Calculations on an O atom (neighbours Ga at 1.83 Å (which has 3 O), In at 2.12 Å (5 O), In at 2.14 Å (6 O); 2.92 Å from the defect) at an O vacancy holding one H (charge 0; as H on metal; the missing O was bonded to 2 Ga and 1 Zn; nearest metals Zn at 1.7 Å, Ga at 1.7 Å, Ga at 2.7 Å, Ga at 3.6 Å and In at 3.8 Å) in reduced-density amorphous InGaZnO₄ (ρ = 4.75 g cm⁻³) with LAK on r2SCAN geometries (remark: a learned potential made the glass; it may ionize in a larger cell; this form is never the stable one in HSE06) yield a site-projected s spin magnetisation (PAW sphere) of 0.007 electrons and a p contribution to the atom's net spin in its projector augmented-wave (PAW) sphere of 0.042 electrons.